When the gas-phase DEA reaction GaCl2(NH3) + e⁻ → GaCl(NH3) + Cl⁻ is calculated with r2SCAN-D4//ωB97X-D3(BJ) (remark: not checked against measurements), the thermodynamic threshold (T = 0 K) is -0.79 eV. We ran r2SCAN+rVV10//rev-vdW-DF2 on the reaction HMe-amd* → Me-amd* + H* on Rh(111) (HMe-amd: N,N'-dimethylacetamidine, Me-amd: N,N'-dimethylacetamidinate) (remark: not checked against measurements; the slab's lower magnetic state isn't used) and found that its reaction energy E_rxn, non-interacting separate adsorbates is -0.07 eV. We ran PBEsol with a finer k-mesh on r2SCAN+rVV10 geometries on the short-circuited Ru(0001)/Pca2_1-Hf0.5Zr0.5O2(111)/Ru(0001) heterostructure (6 cation planes thick, ordered alloy, hcp Ru strained to fit the film, abrupt single-domain model, polarization counted from cubic fluorite, polarized from bottom to top, with one added O atom just above cation plane 5 from the bottom (by its place in the cubic fluorite), one per 45 Å², neutral cell) (remark: not checked against measurements) and found that its formation energy of the added O (relative to O2 at 0 K, uncorrected) is 1.14 eV. When MoO2Cl2 adsorbed on a full inhibitor layer of butanethiol (bound by BuSH + OH* → C4H9S* + H2O; 4.1 per nm²) on amorphous WO3 with 4.1 × 10¹⁴ OH/cm² (model of W native oxide) (cell footprint 1.46 nm²) is calculated with optB88-vdW//r2SCAN+rVV10 (remark: not checked against measurements; one patch of a glass that a learned potential made), the adsorption energy for molecular (undissociated) adsorption, negative if favorable is -0.86 eV. We ran PBEsol on r2SCAN geometries on vacancy-mediated migration of magnesium in WSi2 in I4/mmm, No. 139 (Si-site species + V_Si pair, chemical-potential range cut off by elemental precipitation or spontaneous vacancies, stability against other compounds not imposed) (remark: the same calculation in r2SCAN missed its lab check; may not be converged with the cell's size; diffusion in real samples may be far faster) and found that its Q with thermal equilibrium vacancies (W-rich limit) is 2.51 eV and its Q with thermal equilibrium vacancies (Si-rich limit) is 3.18 eV. When the gas-phase dissociation AuMe(C2H4)⁺ → Au(C2H4)⁺ + CH3 is calculated with ωB97M-V//ωB97X-D3(BJ) (remark: not checked against measurements), the energy of dissociation at 0 K is 1.47 eV. We ran CCSD(T)//ωB97X-D3(BJ) on the gas-phase dissociative electron attachment e⁻ + HfCpCl2 → HfCl2 + Cp⁻ (remark: not checked against measurements; spin-contaminated) and found that its thermodynamic threshold (T = 0 K) is 2.82 eV. When H_i defect in amorphous Ga-Zn oxide, cation ratio Ga:Zn = 1:1 (162-atom supercell, sample 8) is calculated with HSE06 + transition-state theory with r2SCAN prefactors (remark: a learned potential made the glass; the activation energy is too high, to judge by measurements), the defect diffusivity at 100 °C in charge state +1, as log10(D in cm²/s) is -16.1, the defect diffusivity at 200 °C in charge state +1, as log10(D in cm²/s) is -13.0, the defect diffusivity at 300 °C in charge state +1, as log10(D in cm²/s) is -11.0 and the defect diffusivity at 400 °C in charge state +1, as log10(D in cm²/s) is -9.7. When phosphorus on the carbon site neighboring phosphorus on the silicon site (PC–PSi) in 4H-SiC (lowest-energy structure taken separately for each charge) is calculated with DD-r2SCAN (remark: the pair may not be bound; not checked against measurements), the relaxation volume at charge +2, Fermi level at the top of the valence band is 9.4 Å^3, the trace of the relaxation volume tensor for q = +2, E_F at the CBM is 10.4 Å^3, the rate of change of the formation energy with equibiaxial tensile strain in (001), charge +2, Fermi level at the top of the valence band is -320 meV/%, the dE_f/dε for uniaxial stress ∥ [100] (ε > 0 in tension, q = +2, E_F = E_VBM, min. over orientations) is -130 meV/% and the max. dE_f/dε over orientations (uniaxial stress ∥ [100], tensile ε > 0, q = +2, E_F = E_VBM) is -123 meV/%. We ran r2SCAN+rVV10 on P42/nmc-phase Hf0.5Zr0.5O2 whose cation sites are 6.25% Sc and whose O sites are 1.56% vacant, the vacancies compensating the dopant (in-plane cell vectors of the polar phase's (001) plane scaled by -3% biaxial strain, own orientation of lowest energy, one special quasi-random Hf15Zr15Sc2O63 cell) (remark: this method missed its lab check) and found that its mean static k value at fixed strain is 40.5, its out-of-plane static dielectric constant at fixed strain, with the fourfold axis along the film normal is 18.3, its lowest eigenvalue of the clamped static dielectric tensor is 18.3, its intermediate principal clamped static permittivity ε^S is 45.6 and its largest principal low-frequency dielectric constant, clamped (fixed strain) is 57.5. When V_O defect in the interface region of a-Al2O3 on a-InGaZn4O7 (6.7 Å into the amorphous InGaZn4O7 from interface 2, total charge 0, reaction: the O vacancy + H2 → 2 H on its cations) is calculated with HISS + transition-state theory with a kT/h prefactor (remark: one path at one site in one model; the products have a lower arrangement; not checked against measurements), the log10 of the backward rate constant in s⁻¹, including ZPE correction, at 125 °C is -1.1 and the log10 of the backward rate constant in s⁻¹, including ZPE correction, at 400 °C is 4.9. When the gas-phase reaction NbHCl4 → NbCl3 + HCl is calculated with ωB97M-V//PBE0-D3(BJ) (remark: not checked against measurements), the enthalpy of reaction at 298 K is 145.9 kJ/mol, the Gibbs free energy of reaction at 298 K and 1 bar is 96 kJ/mol, the Gibbs free energy of reaction at 500 K and 1 bar is 64 kJ/mol and the Gibbs free energy of reaction at 700 K and 1 bar is 32 kJ/mol. We ran r2SCAN ΔSCF on an O atom (of a hydroxyl; neighbours Ga at 1.84 Å (which has 4 O), In at 2.12 Å (5 O); H at 1.018 Å; 1.02 Å from the defect) at interstitial H (charge -1; as a hydroxyl; nearest metals Ga at 2.4 Å, Zn at 2.5 Å, In at 2.6 Å, Zn at 2.7 Å and Ga at 3.1 Å) in amorphous oxide with a metal composition of In:Ga:Zn = 2:1:1 (remark: a learned potential made the glass; metals trap two of the electrons, and in HSE06 such forms are almost never as stable as charge +1; includes a lasting rearrangement of the glass; without the cell's charged background, about 0.2 eV higher per unit of positive charge) and found that its O 1s core-level binding energy shift relative to the O average in the defect-free film is 1.11 eV. When an added oxygen atom in amorphous Ti42Si8N50 (in one cell, at the highest saddle of the easiest endless path, with nearby atoms Si 1.72, Ti 2.15, Ti 2.19, Ti 2.71 Å away, without zero-point energy) is calculated with PBEsol on rescaled r2SCAN geometries (remark: not checked against measurements; a saddle's energy may be too low, if the glass itself settled; for H in metallic glasses such barriers are mostly above the measured ones; a learned potential made the glass), the E_a,perm (per atom, vs. triplet O2 gas) is -1.62 eV and the energy barrier to diffusion E_diff is 2.61 eV. When one Ar atom in amorphous SiBCN containing 8 atomic percent hydrogen (modeled as Si28B24N54C8H10) (at the limiting constriction of one cell, ringed by 8 Si, 3 B and 11 N atoms, centre 1.98 Å from the nearest atom of the unperturbed matrix, nearest contact Ar–H at 2.27 Å) is calculated with r2SCAN+rVV10 (remark: not checked against measurements; the glass is a bond-switching model; counted from a lower form of the glass), the energy barrier for diffusion along the easiest path through the glass (highest point minus lowest-energy site) is 1.81 eV. When polar orthorhombic (Pca21) ZrO2 with Y on 6.25% of the cation sites and Ta on 6.25% of the cation sites (stress-free, one quasi-random Zr28Y2Ta2O64 cell, single domain, axis 1 the long one and 3 along the polarization as counted from fluorite) is calculated with r2SCAN+rVV10 (remark: not checked against measurements), the piezo coefficient d33 is -2.8 pm/V, the piezo coefficient d31 is -2.8 pm/V, the piezo coefficient d32 is -2.9 pm/V, the piezo coefficient d15 is -2.8 pm/V, the piezo coefficient d24 is 8.8 pm/V and the effective d33,f of a film clamped by its substrate, along c is -4.65 pm/V. We ran DFT (r2SCAN) on Mg-doped wurtzite ZnO with Mg on 16.7% of cation sites (biaxially strained (0%) (0001) film, single Zn40Mg8O48 SQS, coherent polarization reversal through the layered hexagonal phase) (remark: the same calculation in r2SCAN+rVV10 missed its lab check; real films switch at far lower fields) and found that its intrinsic coercive field from max. dE/dP along the path, forward switching is 26.0 MV/cm and its backward-switching intrinsic E_c, from the steepest gradient of the energy–polarization path is 25.9 MV/cm. We ran r2SCAN+rVV10 on a 4-atom Ir cluster on Cu(111) (lowest form found, unreacted with the surface) (remark: this method missed its lab check; a larger cell may hold a lower, longer shape) and found that its island binding energy per atom with respect to well-separated adatoms (> 0 if bound) is 1.52 eV, its energy cost of splitting off one atom as an isolated adatom is 2.61 eV, its E_form per atom (vs. bulk metal) is 1.87 eV, its average energy per atom needed to remove all atoms of the cluster from the surface to vacuum as free atoms is 5.71 eV and its reaction energy for dissociation into adsorbed fragments of 2 and 2 atoms is 2.65 eV. When the gas-phase dissociation Si(NMe2)3(OH) → Si(NMe2)3 + OH is calculated with B2GP-PLYP-D3(BJ)//ωB97X-D3(BJ) (remark: not checked against measurements), the BDE(0 K) is 5.68 eV. When the gas-phase reaction W(OiPr)6 → W(OH)(OiPr)5 + propene is calculated with ωB97M-V//PBE0-D3(BJ) (remark: not checked against measurements), the enthalpy of reaction at 298 K is 82.7 kJ/mol, the Gibbs free energy of reaction at 298 K and 1 bar is 20 kJ/mol, the Gibbs free energy of reaction at 500 K and 1 bar is -25 kJ/mol and the Gibbs free energy of reaction at 700 K and 1 bar is -69 kJ/mol. When the second intermediate in the aqueous cleavage of the Si-O bond of SiF3-OSi(NH2)3 (a cluster model of silicon oxynitride) by F⁻ (3 further explicit waters, etchant at 1 mol/L, associative path; at this point: adduct) is calculated with ωB97M-V/SMD//B3LYP-D4, the Wiberg bond index (WBI) for the Si-O bond to the departing group is 0.58, the q_IAO(central Si) is 1.97 e and the partial charge on the leaving oxygen from intrinsic atomic orbital analysis is -1.04 e. When vacancy-containing Hf0.75Zr0.25O2, antipolar o-phase (Pbca), 3.12% of O lattice sites unoccupied without compensation (σ = 0, single SQS configuration, Hf24Zr8O62) is calculated with r2SCAN+rVV10 (remark: not checked against measurements), the energy referenced to the polar Pca21 structure is -19.5 meV per formula unit. When the gas-phase reaction SiCl3(NiPr2) → SiCl3(NHiPr) + propene is calculated with ωB97M(2)//PBE0-D3(BJ) (remark: not checked against measurements), the Δ‡H at 298 K (one step) is 286.1 kJ/mol. When sulfur on the oxygen site neighboring an interstitial hydrogen atom (S_O–H_i) in alpha-quartz SiO2 (charge -1, atom: S with 2 Si at 2.02 to 2.40 Å, part of the defect) is calculated with HSE06 ΔSCF on r2SCAN geometries (remark: such values missed their lab check, which had only other elements), the S 2p XPS chemical shift vs. S on the O site (q = 0) is -2.56 eV. We ran r2SCAN+rVV10 on a lone Y atom on a free-standing graphene membrane with a 21.8° tilt grain boundary consisting of pentagons and heptagons (where the atom settles on the sheet) (remark: this method missed its lab check) and found that its perpendicular distance from the mid-plane of the sheet is 1.82 Å. When the wet-etch step in which F⁻(aq) cleaves the Si-Si bond of SiH2(OH)-Si(GeH3)3 (cluster model of SiGe) (1 M etchant, 3 more waters treated explicitly, associative channel) is calculated with ωB97M-V/SMD//B3LYP-D4 (remark: this method missed its lab check), the E_elec(PC) rel. to isolated reactants is -119.5 kJ/mol. We ran r2SCAN-D4//ωB97X-D3(BJ) on the gas-phase ion-pair formation e⁻ + SiMe3(OPh) → SiMe3⁺ + OPh⁻ + e⁻ (remark: not checked against measurements) and found that its thermodynamic threshold (T = 0 K) is 8.17 eV. We ran DFT (r2SCAN) on arsenic on the gallium site (AsGa) in alpha-Ga2O3 in R-3c, No. 167 (charge-neutral) and found that its on-site spring constant k_min of arsenic in the most compliant direction is 13.3 eV/Å², its on-site force constant of As along the intermediate principal axis is 14.2 eV/Å² and its on-site force constant of As along the stiffest direction is 14.2 eV/Å². When Ru in place of one Sc atom in the top plane of the Sc-terminated ScSi(010) surface (axes c < a < b) is calculated with rev-vdW-DF2, the z(Ru) − z(top atoms of clean surface) is -0.53 Å, the off-site displacement of Ru is 0.53 Å, the Ru–Si NN distance is 2.53 Å, the Ru–Sc NN distance is 2.83 Å, the Bader net atomic charge Q(Ru) is -0.67 e and the max. host atom displacement is 0.11 Å. We ran RPBE + defect scattering theory on an aluminum self-interstitial (Al_i) in AlRe2 in I4/mmm, No. 139 (remark: not checked against measurements; a host atom left its site as it relaxed; spin-orbit coupling would change it) and found that its Tr(Δρ_0)/(3c) (c → 0) is 21.0 μΩ cm per at.%. We ran PBE0-D3(BJ)//ωB97X-D3(BJ) on the gas-phase dissociative electron attachment e⁻ + SH(OEt) → S(OEt)⁻ + H (remark: not checked against measurements) and found that its thermodynamic threshold (T = 0 K) is 1.59 eV. We ran r2SCAN+rVV10 on a 3-atom Ta cluster on bare InP(110) (lowest form found, including any reaction with the surface) (remark: this method missed its lab check; may include a change of the surface itself; an atom lies within the surface; it reacts with the surface, and a lower structure may well be missing) and found that its island binding energy per atom with respect to well-separated adatoms (> 0 if bound) is 1.46 eV, its E_form per atom (vs. bulk metal) is 0.89 eV and its average energy per atom needed to remove all atoms of the cluster from the surface to vacuum as free atoms is 7.41 eV.